[binary-encounter-Bethe (BEB) theory on Hartree-Fock orbitals with an ωB97M-V threshold] gaseous SiMe3(CF3), name: trimethyl(trifluoromethyl)silane (remark: not checked against measurements): electron-impact TICS at 12 eV = 0.0652 Å², electron-impact TICS at 15 eV = 0.744 Å²